## AcHBrCl in R3m
r2SCAN+rVV10 results
ab-plane hole mass: 2.7 m₀
hole effective mass along [001]: 4.0 m₀

## Cu₂PdGeSe₄ in #121
r2SCAN meta-GGA results
imaginary dielectric function ε2 (interband only) at 3 eV: 3.8
imaginary dielectric function ε2 (interband only) at 5 eV: 6.2